Computed values

As measured, BN (hexagonal, P63/mmc) has a band gap of 6.4 eV (approximate). HSE06@PBE gives wurtzite BN a theoretical bandgap energy of 6.58 eV.
Experiment gives NNb (phase not stated) a band gap of 0 eV (a metal, no gap). vdW-DF-cx gives δ′-NNb a theoretical bandgap energy of 0.00 eV.
Measurements on unstrained S2W (P63/mmc) find a band gap of 1.4 eV (bulk, indirect). B3PW91 gives S₂W [P6₃/mmc, hexagonal] (under uniaxial strain of +1.2% in the [112̄0] direction) a theoretical bandgap energy of 1.85 eV.
DFT (PBE) gives Ge₂N₈Si₃Sn [Pm, monoclinic] (+2.4% (001) biaxial strain) a theoretical bandgap energy of 2.36 eV.